Simulation summary

* nitrogen incorporated in place of oxygen in an amorphous oxide of In, Ga and Zn in the atomic ratio 5:1:6, original O-site coordination: 1 Ga + 2 In at 1.84, 2.06 and 2.16 Å, respectively: HISS (remark: a learned potential made the glass; not checked against measurements, and a related check on crystals missed; one site in one model) reaction energy of filling the O vacancy (negative if favourable) (from ½N2, charge 0 when empty and -1 when filled, Fermi level at the conduction band minimum) 0.64 eV, reaction energy of filling the O vacancy (negative if favourable) (from ½N2, charge +2 when empty and -1 when filled, Fermi level at the conduction band minimum) -0.83 eV
* alpha-quartz SiO2 in P3221, Cu on Si's site, charge 0, spin 3/2, about C2 symmetry, nucleus: Si with 4 O at 1.61 to 1.63 Å, 3.11 Å from the atom with the most spin, mean of 2 alike, the higher in isotropic coupling's size of 2 such: PBEsol on HSE06 geometries net spin on the atom (in its Voronoi cell) 0.007 electrons
* β-W-type InNb3, geometry optimized at the r²SCAN level: DFT-PBEsol (remark: the lattice has imaginary phonons at 295 K in one or more functionals) ballistic conductance per area (across the (001) plane) 0.850 ×10¹⁵ S/m², ballistic conductance per area (across the (110) plane) 0.896 ×10¹⁵ S/m², ballistic conductance per area (across the (111) plane) 0.915 ×10¹⁵ S/m²
* wurtzite AlN with Zn on 16.7% of the cation sites and Ta on 8.33% of the cation sites, stress-free, one quasi-random Al36Zn8Ta4N48 cell: DFT-PBEsol (remark: not checked against measurements) lattice constant a 3.166 Å, lattice constant c 5.047 Å
* CH3CHO adsorbed on the Co (0001) facet: detailed balance with unit sticking on optB88-vdW//rev-vdW-DF2 (remark: the same calculation in rev-vdW-DF2 missed its lab check on binding energies) log10 of the desorption rate constant in s⁻¹ (200 °C) 8.0, log10 of the desorption rate constant in s⁻¹ (300 °C) 9.6, log10 of the desorption rate constant in s⁻¹ (400 °C) 10.8
* interstitial H near the interface of SiO2 on Si(001) under 1.5% biaxial compression, 5.7 Å inside a-SiO2 from interface 1, coordinated by 1 O (q = +1) or 1 Si (q = -1): DFT-HSE06 (remark: one site in one model; this method missed its lab check) transition level above valence band of Si (+1/-1) 0.91 eV, transition level below conduction band of Si (+1/-1) 0.03 eV, transition level above valence band of amorphous SiO2 (+1/-1) 4.77 eV, transition level below conduction band of amorphous SiO2 (+1/-1) 2.70 eV
* the gas-phase dissociative electron attachment e⁻ + WH2F3 → WH2F2⁻ + F: B2GP-PLYP-D3(BJ)//ωB97X-D3(BJ) (remark: not checked against measurements; a ground state's spin is unsure) thermochemical threshold energy at 0 K 3.89 eV
* Σ17 (223)[1-10] symmetric tilt grain boundary in L12 Al3Sc: PBEsol + Landauer transport (remark: the same calculation in r2SCAN missed its lab check on pure metals' clean boundaries) specific resistance 1.55 fΩ m², mean electron reflection probability 46.3 %, Landauer conductance per area 0.2982 ×10¹⁵ S/m²
* aqueous cleavage of the Si-Cl bond of Si(OSiH3)2(OH)-Cl (a cluster model of SiO2 with leftover Cl) by F⁻, associative pathway, 3 additional explicit waters, etchant concentration 1 mol/L: DLPNO-CCSD(T)/CBS//B3LYP-D4 plus ωB97M-V/SMD solvation (remark: this method missed its lab check) Gibbs energy barrier at 25 °C (largest rise from the reactants or any minimum reached first) 32.2 kJ/mol, log10 of the Eyring rate per bond in s⁻¹ (25 °C, 1 mol/L of etchant) 7.2
* LaRu2P2 in I4/mmm, r2SCAN structure: r2SCAN+SOC product ρλ of resistivity and mean free path (constant mean free path, along a) 18.3 ×10⁻¹⁶ Ω m², product ρλ of resistivity and mean free path (constant mean free path, along c) 9.20 ×10⁻¹⁶ Ω m², product ρλ of resistivity and mean free path (constant mean free path, from the conductivity's mean over directions) 13.8 ×10⁻¹⁶ Ω m²
* Mo(CO)(NO)(a) → Mo(NO)(a) + CO(a) on the molybdenum (111) surface: optB88-vdW//rev-vdW-DF2 (remark: the same calculation in rev-vdW-DF2 missed its lab check) activation barrier from the adsorbed reactant 0.56 eV
* interstitial H in a-InGaZnO4 at a reduced density of 5.24 g/cm³, average over samples: HISS + transition-state theory with r2SCAN prefactors (remark: a learned potential made the glass; the activation energy is too high, to judge by measurements) log10 of the defect's diffusivity in cm²/s (at 100 °C, Fermi level at the conduction band minimum, with trapping at charge -1) -21.7, log10 of the defect's diffusivity in cm²/s (at 200 °C, Fermi level at the conduction band minimum, with trapping at charge -1) -17.4, log10 of the defect's diffusivity in cm²/s (at 300 °C, Fermi level at the conduction band minimum, with trapping at charge -1) -14.7, log10 of the defect's diffusivity in cm²/s (at 400 °C, Fermi level at the conduction band minimum, with trapping at charge -1) -12.7
* gas-phase dissociative electron attachment e⁻ + SnMe(OH)3 → SnMe(OH)2 + OH⁻: PBE0-D3(BJ)//ωB97X-D3(BJ) (remark: not checked against measurements) thermochemical threshold energy at 0 K 2.19 eV
* clean (100)-oriented TiN surface, Si atom (bonded to 4 H, and to N of the surface) of intact adsorbed SiH4, adsorbed at a surface density of 0.86 × 10¹⁴ per cm²: r2SCAN+rVV10 shortest bond length Si-H 1.51 Å, longest bond length Si-H 1.66 Å, bond length Si-N (to the surface) 1.75 Å, height above the adsorbate-free surface's top heavy atom 1.7 Å
* diamond cubic Si in Fd-3m, Au on Si's site next to interstitial O, charge +1, Cs symmetry, local vibrational mode: the highest of 2, an asymmetric Si-O-Si stretch: HSE06 at r2SCAN's lattice harmonic wavenumber (64-site cell, one k-point) 1076 cm-1
* the aqueous equilibrium [Zr(OH)2(H2O)6]²⁺ ⇌ [Zr(OH)3(H2O)3]⁺ + 2 H2O + H⁺: ωB97M-V/SMD//B3LYP-D4 with 12 explicit outer waters plus a DLPNO-CCSD(T) correction found without them (remark: the same calculation in ωB97M-V/SMD missed its lab check; the method's mean absolute error on like measurements is 1.9 log units) pKa at 25 °C 3.3
* Si-O bond breaking by F⁻(aq) in SiO2 modeled as a Si(OH)F2-OSiH3 cluster, associative pathway, 6 additional explicit waters, etchant concentration 1 mol/L: ωB97M-V/SMD//B3LYP-D4 (remark: this method missed its lab check) gas-phase electronic part of the Gibbs energy barrier at 25 °C 72.7 kJ/mol, continuum solvation part of the Gibbs energy barrier at 25 °C -26.0 kJ/mol, zero-point part of the Gibbs energy barrier at 25 °C -2.3 kJ/mol, thermal enthalpy part of the Gibbs energy barrier at 25 °C -5.3 kJ/mol, entropic (-TΔS) part of the Gibbs energy barrier at 25 °C 12.6 kJ/mol
* AlGeSr in No. 187, geometry optimized at the r²SCAN level: DFT-r2SCAN (remark: the lattice has imaginary phonons at 295 K in one or more functionals) ballistic conductance per area (across the (0001) plane) 0.296 ×10¹⁵ S/m², ballistic conductance per area (across the (10-10) plane) 0.414 ×10¹⁵ S/m², ballistic conductance per area (across the (11-20) plane) 0.411 ×10¹⁵ S/m², ballistic conductance per area (across the (10-11) plane) 0.382 ×10¹⁵ S/m²
* indium arsenide in No. 216, Be solute atom at an In lattice site, coherent TB on (111),, rotational twin, charge state -1: HSE06 on r2SCAN geometries (remark: not checked against measurements) segregation energy (on the site nearest the fault plane, negative if bound, from the side of the polar fault on which the guest's energy is lower) 0.035 eV, segregation energy (on the lowest site near the fault, negative if bound, from the side of the polar fault on which the guest's energy is lower) 0.001 eV
* amorphous In-Ga-O with In:Ga = 1:1, O atom (bonded to 2 In and 1 Ga; to 1 In and 2 Ga without the defect; 3.39 Å from the defect) at interstitial H (charge -1; as a hydroxyl; nearest metals Ga at 2.4 Å, Ga at 2.4 Å, Ga at 2.6 Å, In at 2.9 Å and In at 3.1 Å): LAK on r2SCAN geometries (remark: such values missed their lab check; a learned potential made the glass; it may ionize in a larger cell; metals trap two of the electrons, and in HSE06 such forms are almost never as stable as charge +1; includes a lasting rearrangement of the glass) quadrupole coupling C_Q of ¹⁷O 4.05 MHz
* the reaction AlH3(N(CH3)3)* → AlH3* + N(CH3)3* on Al-terminated RuAl(100): optB88-vdW//rev-vdW-DF2 (remark: the same calculation in rev-vdW-DF2 missed its lab check) activation barrier from the adsorbed reactant 0.74 eV, energy of the transition state relative to the gas-phase reactant -1.33 eV
* rhodium silicide in No. 62, migration of a lattice Si atom into a neighboring V_Si site, 3.62 Å hop along (0.13, -0.5, -0.5) in fractional coordinates: PBEsol + a wind-force scattering model (remark: the same calculation in r2SCAN missed its lab check; may be far off, as the crystal has few carriers; its sign is often wrong in transition metals) electron-wind coefficient K, the wind's effective charge times the resistivity (negative if pushed along the electron flow) (current along the jump) 524 μΩ cm
* elementary step Ta(CH3)2Cl* + * → Ta(CH3)Cl* + CH3* on Si-terminated TaSi2(10-12): harmonic transition-state theory on rev-vdW-DF2 (remark: this method missed its lab check on barriers; the surface itself rearranges) log10 of the forward rate constant in s⁻¹ (200 °C) 7.2, log10 of the forward rate constant in s⁻¹ (300 °C) 8.2, log10 of the forward rate constant in s⁻¹ (400 °C) 8.9
* clean W(110) surface, C atom (in CH3; bonded to 3 H, and to 3 W of the surface) of reacted Pt(MeCp)Me3 (split into C8H13Pt (on W) and CH3 (on W)), adsorbed at a surface density of 0.88 × 10¹⁴ per cm²: r2SCAN ΔSCF on r2SCAN+rVV10 geometries (remark: not checked against measurements; other products may be lower) core-level C 1s binding-energy shift (relative to C bonded to 3 H and Pt in gaseous Pt(MeCp)Me3, after adding the adsorbate-free surface's work function) -0.26 eV, initial-state part of the C 1s shift (relative to C bonded to 3 H and Pt in gaseous Pt(MeCp)Me3, after adding the adsorbate-free surface's work function) 2.21 eV, final-state (screening) part of the C 1s shift (relative to C bonded to 3 H and Pt in gaseous Pt(MeCp)Me3, after adding the adsorbate-free surface's work function) -2.47 eV